Simulation summary

crystal; symmetry; system; method; remark; result
beta-Si3N4; P63/m; P substituting for Si paired with Ge substituting for Si (P_{Si}–Ge_{Si}), net spin 0 μB at charge +1 and 1 μB at charge 0; HISS + one-dimensional multiphonon theory with HSE06 coupling; "one charge is never the lowest (negative U); the carrier changes its orbital on the way; from an extrapolated curve; near or past the s-wave limit, so it only shows fast capture; such values missed their lab check badly, and real capture can be far faster"; σn (direct multiphonon, 300 K, q = +1) 1.9e-12 cm²
YAl3N4; Cm; Ba substituting for Al (Ba_{Al}), an ordered alloy, on the 2a site with 4 N neighbours at a mean 1.96 Å; DD-RSH-CAM; this method missed its lab check on levels; "ZPL of the conduction-band-to-defect transition (initial charge state 0) 3.05 eV; dFC (electron capture, initial charge state 0) 0.85 eV; mean phonon energy Eph for capture of an electron by the 0 charge state 63 meV; lower-bound Huang-Rhys factor for capture of an electron by the defect with charge 0 13.5; classical nonradiative multiphonon (NMP) barrier for electron capture in charge state 0 1.42 eV; Eem (radiative e⁻ capture, initial charge 0) 2.20 eV"
reaction AlH(CH3)2* → AlH(CH3)* + CH3* on Al/Sc-terminated Al3Sc(111) precovered with 3.0 (Cp) per nm²; -; 2.03 nm² cell; RPBE//rev-vdW-DF2; "the surface itself rearranges; may include a further rebuilding of the surface"; "ETS − EIS, with the adsorbed reactant as initial state 0.98 eV; reverse barrier referenced to the products adsorbed separately 1.04 eV; Ea,app (from the gas-phase reactant) 0.68 eV"
In-Ga-Zn oxide (amorphous, 2:1:3 metal atomic ratio); -; "H atom (neighbours In at 1.79 Å (which has 5 O); nearest O at 2.84 and 2.88 Å) at an O vacancy holding one H (charge -1; as H on metal; the missing O was bonded to 3 In; nearest metals In at 2.1 Å, In at 2.6 Å, In at 2.6 Å, Ga at 2.6 Å and Ga at 3.1 Å)"; HSE06 on r2SCAN geometries; "such values missed their lab check, which had only other elements; a learned potential made the glass; the structure isn't a minimum in HSE06; it may ionize in a larger cell; metals trap two of the electrons, and in HSE06 such forms are almost never as stable as charge +1"; "C_Q (e²qQ/h) of ²H 0.051 MHz; quadrupolar asymmetry parameter ηQ 0.02"
Al(CH3)Cl(a) → AlCl(a) + CH3(a) on the cobalt (0001) surface; -; -; rev-vdW-DF2; -; "d(Al–C) at the transition state for the bond being cleaved 2.21 Å; modulus of the imaginary harmonic frequency of the transition structure on a rigid slab 53 cm^-1; net Bader charge of the adsorbate at the transition state 0.59 e; zero-point energy correction to the forward activation energy -0.03 eV"
amorphous In-Ga-O with In:Ga = 1:5; -; "Ga atom (bonded to 5 O; to 4 O without the defect; 3.92 Å from the defect) at an O vacancy (charge +2; the missing O was bonded to 1 In and 2 Ga; nearest metals In at 1.9 Å, Ga at 2.0 Å, Ga at 2.6 Å, Ga at 2.7 Å and In at 3.3 Å)"; r²SCAN; "not checked against measurements; a learned potential made the glass; includes a lasting rearrangement of the glass; without the cell's charged background, about 0.2 eV higher per unit of positive charge; with the core hole its sign may differ"; "initial-state Ga 1s core-level binding energy shift relative to the Ga average in the defect-free film -0.05 eV; initial-state Ga 1s core-level shift (CLS) from the same atom's binding energy in the pristine structure -0.07 eV"
In-Ga-Zn oxide (amorphous, 2:1:1 metal atomic ratio); -; H on metal at an O vacancy holding two H (charge +2); HSE06 on r2SCAN geometries; "such values missed their lab check, which had only other elements; a learned potential made the glass; some sites include a lasting rearrangement of the glass"; "²H quadrupole coupling e²qQ/h (C_Q), average magnitude over 8 sites 0.050 MHz; ²H quadrupole coupling e²qQ/h (C_Q), smallest magnitude among 8 sites 0.028 MHz; maximum magnitude of the ²H quadrupolar coupling constant C_Q over 8 sites 0.087 MHz; 1σ scatter of absolute ²H C_Q values over 8 sites 0.025 MHz"
clean β-Ga2O3(010) surface; -; "surface O atom (bonded to H and 2 Ga; level with the adsorbate-free surface's top heavy atom) beside the adsorbed product of the step NH3 → NH2* + H* (NH3 dissociates at a bond to H), coverage 0.73 per nm²"; PBEsol ΔSCF on r2SCAN+rVV10 geometries; "its lab check passed, but had no case like this; the surface is metastable, as it has a lower form; the product may have lower forms"; "binding energy Eb of the oxygen 1s level with respect to the vacuum level of the surface without adsorbates (calibrated to one measured line) 538.54 eV; binding energy offset of the oxygen 1s photoemission peak from the substrate's own peak 2.11 eV"